DFT results

[EAM (force field)] CoNiCu (#44): lowest optical phonon at the zone centre (negative if imaginary) = 161.5 cm⁻¹
[GGA-PBEsol] InAu2ZnGa (#156): lowest optical phonon at the zone centre (negative if imaginary) = 41.10 cm⁻¹
[BEEF-vdW] InNbO4 (F-43m): lowest optical phonon at the zone centre (negative if imaginary) = -33.26 cm⁻¹
[SevenNet-l3i5 (machine-learned potential)] monoclinic VBiO4 (C2/c): lowest optical phonon at the zone centre (negative if imaginary) = 57.39 cm⁻¹
[MACE-MPA-0 (machine-learned potential)] Hf2TiMoN4 (#10): lowest optical phonon at the zone centre (negative if imaginary) = -43.90 cm⁻¹
[PET-OMAD-S+D3(BJ) (machine-learned potential)] Al8PAs5Sb2 (#160): lowest optical phonon at the zone centre (negative if imaginary) = 31.31 cm⁻¹, mean lattice thermal conductivity at 300 K = 18.74 W/(m K), lattice thermal conductivity across the c axis at 300 K = 22.48 W/(m K), lattice thermal conductivity along the c axis at 300 K = 11.26 W/(m K), mean lattice thermal conductivity at 300 K with a single isotope of each element = 18.85 W/(m K)
[BEEF-vdW] YRuZn (P-6m2): lowest optical phonon at the zone centre (negative if imaginary) = 98.54 cm⁻¹
[CHGNet 0.3.0 (machine-learned potential)] TiSe2 (Fd-3m), on the lattice of TiS2: lowest optical phonon at the zone centre (negative if imaginary) = -81.67 cm⁻¹
[GGA-PBEsol] Pt2Cu3 (#166): lowest optical phonon at the zone centre (negative if imaginary) = 47.37 cm⁻¹
[r²SCAN] GaAl4P5 (#82), -1.6% (001) biaxial strain: lowest optical phonon at the zone centre (negative if imaginary) = 137.0 cm⁻¹, mean lattice thermal conductivity at 300 K = 45.84 W/(m K), lattice thermal conductivity across the c axis at 300 K = 45.87 W/(m K), lattice thermal conductivity along the c axis at 300 K = 45.80 W/(m K), mean lattice thermal conductivity at 300 K with a single isotope of each element = 46.91 W/(m K)
[AM05] Cd3STe2 (#44): lowest optical phonon at the zone centre (negative if imaginary) = 33.20 cm⁻¹
[GGA-PBEsol] Pb2SSe (#141), at a pressure of 2 GPa: lowest optical phonon at the zone centre (negative if imaginary) = 37.29 cm⁻¹
[GGA-PBEsol] IrPtSi2 (#31): lowest optical phonon at the zone centre (negative if imaginary) = 65.13 cm⁻¹, electron-phonon coupling constant λ = 0.313, electrons' mean free path at 300 K = 9.530 nm
[GGA-PBEsol] CrB-type SrSi: lowest optical phonon at the zone centre (negative if imaginary) = 109.9 cm⁻¹
[r²SCAN] MgCdZn3S5 (R3m): lowest optical phonon at the zone centre (negative if imaginary) = 34.79 cm⁻¹, mean electronic relative permittivity = 5.073, long-wavelength refractive index (mean over directions) = 2.252, birefringence (extraordinary less ordinary index) = -0.009
[GGA-PBEsol] YCsO2 (#194): lowest optical phonon at the zone centre (negative if imaginary) = -78.19 cm⁻¹, mean electronic relative permittivity = 4.013, long-wavelength refractive index (mean over directions) = 2.003
[rVV10] MoSbBi (I4/mmm): lowest optical phonon at the zone centre (negative if imaginary) = 10.12 cm⁻¹
[rVV10] PtSSe (R-3m), +3.6% shear strain between [1-100] and [0001]: lowest optical phonon at the zone centre (negative if imaginary) = 27.90 cm⁻¹
[r2SCAN+D3(BJ)] ZrTi2O6 (Cm): lowest optical phonon at the zone centre (negative if imaginary) = 105.7 cm⁻¹, mean electronic relative permittivity = 5.393, long-wavelength refractive index (mean over directions) = 2.322
[r²SCAN] RbMnSe2 (#119): lowest optical phonon at the zone centre (negative if imaginary) = 74.41 cm⁻¹
[HSEsol+SOC] Ti2WNi (Fm-3m): lowest optical phonon at the zone centre (negative if imaginary) = 203.1 cm⁻¹
[PET-OMat-S (machine-learned potential)] In3GaP2Sb2 (#12), lattice parameters set to In3GaAs2Sb2 values: lowest optical phonon at the zone centre (negative if imaginary) = -87.04 cm⁻¹
[GGA-PBEsol] KHCl2 (#15): lowest optical phonon at the zone centre (negative if imaginary) = 24.16 cm⁻¹, mean electronic relative permittivity = 2.348, long-wavelength refractive index (mean over directions) = 1.532
[GGA-PBEsol] HfS2 (#61): lowest optical phonon at the zone centre (negative if imaginary) = 53.55 cm⁻¹
[GGA-PBEsol] MgGa2SiN4 (#121): lowest optical phonon at the zone centre (negative if imaginary) = 205.3 cm⁻¹, mean lattice thermal conductivity at 300 K = 76.25 W/(m K), lattice thermal conductivity across the c axis at 300 K = 78.97 W/(m K), mean lattice thermal conductivity at 300 K with a single isotope of each element = 81.04 W/(m K)
[r²SCAN] ZnIn4P4Se (#160): lowest optical phonon at the zone centre (negative if imaginary) = 37.45 cm⁻¹
[r²SCAN] HfZrTa2Ge2 (#107), +1% [110] uniaxial strain, lateral dimensions fixed: lowest optical phonon at the zone centre (negative if imaginary) = 98.38 cm⁻¹
[GGA-PBEsol] Ca3BSbO3 (#194) (remark: doubtful: two programs disagree under PBEsol): lowest optical phonon at the zone centre (negative if imaginary) = 60.99 cm⁻¹
[r²SCAN] Ga4PAs3 (#215): lowest optical phonon at the zone centre (negative if imaginary) = 88.64 cm⁻¹, mean lattice thermal conductivity at 300 K = 39.11 W/(m K), mean lattice thermal conductivity at 300 K with a single isotope of each element = 39.88 W/(m K)
[rVV10] Si3Te4 (R-3m): lowest optical phonon at the zone centre (negative if imaginary) = 23.72 cm⁻¹
[GGA-PBEsol] HfNbAsP (#186): lowest optical phonon at the zone centre (negative if imaginary) = 87.74 cm⁻¹
[PET-OMat-S (machine-learned potential)] Cs2N3Br (#127): lowest optical phonon at the zone centre (negative if imaginary) = 35.17 cm⁻¹